crystal & space group & method & remark & result \\
\hline
WNb2AlC2 (tungsten niobium aluminum carbide) & P3m1 & PET-OMat-S (machine-learned potential) & without LO-TO splitting & highest optical phonon frequency at Γ 636 1/cm \\
TiZr2Zn3 intermetallic & P4/mmm & hybrid DFT (HSE06) & - & formation enthalpy -0.25 eV/atom \\